DFT results

According to r²SCAN-L, Nb substituting for Si in Heusler MnCo2Si [Fm-3m] (1 in 8) (remark: doubtful: it includes the strain energy of another functional's geometry) has a substitution energy E_sub of 1.84 eV.
According to DFT (LDA), Al substituting for Zn in SrIrZn2 [P63/mmc] (1 in 16) (remark: doubtful: it includes the strain energy of another functional's geometry) has a substitution energy E_sub of -0.77 eV.
At the DFT-HSE06 level, Hf substituting for In in chalcopyrite CuInS2 [I-42d] (1 in 8) (remark: doubtful: it includes the strain energy of another functional's geometry) shows a substitution energy E_sub of -0.62 eV.
At the DFT-HSE06 level, the point defect As_{Se} in Ag2BaGeSe4 [I222] (1 out of 16) (remark: doubtful: it includes the strain energy of another functional's geometry) shows a substitution energy E_sub of 1.75 eV.
At the r²SCAN+rVV10 level, the point defect Fe_{Au} in NiAs-type SnAu (1 out of 16) shows a substitution energy E_sub of 0.77 eV.
According to DFT-HSE06, the point defect Zn_{Al} in PdAl intermetallic [P213] (1 out of 16) (remark: doubtful: it includes the strain energy of another functional's geometry) has a substitution energy E_sub of 1.05 eV.
According to MACE-MPA-0 (machine-learned potential), the point defect H_{O} in bixbyite scandium oxide (1 out of 24) has a substitution energy E_sub of 4.92 eV.
According to rMS-RPBEl, the point defect Y_{Sr} in ordered Ba0.5Sr0.25Ca0.25 [P4/mmm] (1 out of 8) (remark: doubtful: it includes the strain energy of another functional's geometry) has a substitution energy E_sub of 0.72 eV.
At the DFT-r2SCAN level, the point defect Si_{Al} (next to 6 Al, 2 Cu and 6 Ni) in CoNi3Cu2Al6 intermetallic [Amm2] (1 out of 12) shows a substitution energy E_sub of 0.60 eV.
According to DFT-HSE06, Ag substituting for Mg (12-fold site) in Mg2Si [Pnma] (1 in 16) (remark: doubtful: it includes the strain energy of another functional's geometry) has a substitution energy E_sub of 0.36 eV.
According to MS0, the point defect P_{Sn} in Cu2ZnSnS4 (CZTS) [I-42m] (1 out of 4) (remark: doubtful: it includes the strain energy of another functional's geometry) has a substitution energy E_sub of 2.13 eV.
At the AM05 level, the point defect Cu_{Cd} (site 2 of 2) in barium cadmium arsenide Ba2Cd2As3 [C2/m] (1 out of 12) (remark: doubtful: it includes the strain energy of another functional's geometry) shows a substitution energy E_sub of 0.74 eV.
At the DFT-PBEsol level, the point defect Cu_{Mg} in magnesium cadmium zinc selenide MgCdZn2Se4 [I-42m] (1 out of 5) shows a substitution energy E_sub of 2.71 eV.
According to DFT (LDA), the point defect Ti_{Pd} (site 2 of 2) in TiAl3-type InPd3 [I4/mmm] (1 out of 24) (remark: doubtful: it includes the strain energy of another functional's geometry) has a substitution energy E_sub of -0.60 eV.
According to DFT-PBEsol, the point defect Ga_{Mg} (10-fold site) in Mg4AuSn intermetallic [R-3m] (1 out of 16) (remark: doubtful) has a substitution energy E_sub of 0.12 eV.
At the PET-MAD-S 1.6 (machine-learned potential) level, the point defect Br_{S} (site 2 of 2) in Y4CSeS2 [P2/m] (1 out of 8) shows a substitution energy E_sub of 1.13 eV.